Q: What does DFT (PBEsol) give for copper aluminum ditelluride (P3m1) (-0.5% (0001) biaxial strain) (remark: without LO-TO splitting)?
A: The highest Γ-point phonon frequency is 353 cm^-1.

Task: estimate the GFN1-xTB (tight binding) result for InGa5As5Sb (P3m1) (remark: without LO-TO splitting).
Answer: highest Γ-point phonon frequency 256 cm^-1